Simulation summary

The (100) facet of V4Fe4Ir5 intermetallic [I4/m] (thickness t = 4.7 Å) was studied in DFT-PBEsol (remark: doubtful), where its surface energy equals 3.42 J/m2.

ordered Ta0.25Nb0.75Zn [I4mm] was studied in DFT (r2SCAN), where its density of states within about 0.4 eV of the Fermi level equals 0.786 states/eV per atom and its energy of mixing from TaZn and NbZn in the P4/nmm structure equals 0.664 meV/atom.

A 2D sheet of 1T-CaI2 (4L) was studied in rVV10, where its ionization potential equals 6.53 eV.

Within DFT (r2SCAN), a ruthenium atom occupying an iron lattice site (site 1 of 4) in Fe9CoPt2 intermetallic [P4/mmm] (1-in-18 replacement) (remark: doubtful: it relaxed to a cell whose proportions differ from the given one's by over 8%) is found to have a substitution energy of 0.75 eV.

A (001) film of TaMoB (about 8 Å thick (on the ordered crystal's own axes), with W for the outermost Mo) was studied in DFT-PBEsol, where its density of states within about 0.2 eV of the Fermi level equals 0.713 states/eV per atom.

The (110) surface of Ga2NP [Pmc21] (15.2 Å film) was studied in r2SCAN+D3(BJ)-ATM, where its ionization potential equals 5.43 eV.

Within hybrid DFT (HSE06), the (0001) facet of cesium tantalum bromide Cs2TaBr6 [P-3m1] (thickness t = 6.3 Å) is found to have a density of states within about 0.2 eV of the Fermi level of 0.918 states/eV per atom.

The neutral silicon vacancy in tantalum ruthenium silicide Ta2RuSi2 [C2/m] (30 atoms per supercell, pure elements as reference) was studied in MACE-MPA-0 (machine-learned potential), where its formation energy equals 2.14 eV.

Within DFT (r2SCAN), the Ba2MgSeO6(110) surface [Fm-3m] (thickness t = 5.6 Å) is found to have a surface energy of 1.20 J/m2.

Within DFT (r2SCAN), an indium atom occupying an aluminum lattice site in Sc2Pd3Al intermetallic [P-3m1] (1-in-8 replacement) is found to have a substitution energy of 0.27 eV.

Within r2SCAN+rVV10, the (010) surface of Rb2CaZn2Se4 [C2/m] (6.2 Å film) is found to have a calculated band gap of 0.88 eV.

Within r2SCAN+rVV10, a 2D sheet of PbBi2Po4 [R-3m] (1-layer) is found to have a formation energy of -0.15 eV/atom.

A fluorine atom occupying an oxygen lattice site (site 4 of 5) in barium strontium tantalum oxide BaSrTa2O7 [Immm] (1-in-28 replacement) was studied in SevenNet-0 (machine-learned potential), where its substitution energy equals 0.02 eV.

An aluminum atom occupying a lead lattice site (site 3 of 5) in Pb5CdSe3Te3 [Pmm2] (1-in-10 replacement) was studied in DFT-PBEsol, where its calculated widest gap near the Fermi level equals 0.207 eV and its calculated gap between filled and empty levels equals 0.000 eV.

A cadmium atom occupying a sodium lattice site in sodium silver phosphide Na2AgP [Cmcm] (1-in-16 replacement) was studied in hybrid DFT (HSE06) (remark: doubtful: it includes the strain energy of another functional's geometry), where its substitution energy equals 1.34 eV.

Within BEEF-vdW, the neutral ruthenium vacancy (9-fold site) in Y3NbRu4 intermetallic [P4/mmm] (32 atoms per supercell, pure elements as reference) (remark: doubtful: it includes the strain energy of another functional's geometry) is found to have a formation energy of 1.90 eV.